Computed values

SrCrMn2F8 in Cmmm
functional: r2SCAN+rVV10
remark: not the ground state
maximum local spin moment: 4.418 μB